Simulation summary

crystal	space group	case	method	formation energy [eV]
Sn2S2TeSe	P3m1	neutral Sn vacancy (site 4 of 4), 36-atom cell, from the pure elements	PBE+D3(BJ)	1.14